First-principles data

r2SCAN+rVV10 with HSE06 band edges run on orthorhombic rubidium cadmium chloride (Pnma, No. 62), chlorine self-interstitial, in the growth that favours it most finished: defect formation energy at the valence band maximum (q = +1) = 0.67 eV, defect formation energy at the valence band maximum (q = 0) = 2.52 eV, defect formation energy at the valence band maximum (q = -1) = 4.69 eV